Computed values

r²SCAN predicts that C at the coincidence interface of Ru(0001) with β-Si3N4(0001) (most stable site, one solute atom per 1.58 nm², matched at 25:3 surface cells, rotated by 30°, Si3N4 strained by 2.6% and 2.6%) (remark: an idealized interface, with no sites tried inside the Si3N4) has a Bader charge of the C solute of 0.18 e and a Voronoi volume of the C solute of 9.2 Å³.